Simulation summary

crystal & symmetry & system & method & result \\
\hline
Mg(HF)$_{2}$(BF$_{4}$)$_{2}$ & P2$_{1}$/c & orbitals: B F H Mg & r2SCAN+rVV10 & proportion of magnesium s states at the top of the valence band of a free-standing single layer 0.0 %; proportion of boron s states at the bottom of the conduction band of a free-standing single layer 9 %; B p contribution to the monolayer conduction band minimum 0.0 %; proportion of fluorine s states at the bottom of the conduction band of a free-standing single layer 12 %; F p contribution to the monolayer conduction band minimum 3 %; proportion of hydrogen s states at the bottom of the conduction band of a free-standing single layer 16 % \\
Na$_{3}$GaP$_{2}$ & Ibam & - & r2SCAN+rVV10 & formation enthalpy -0.53 eV/atom \\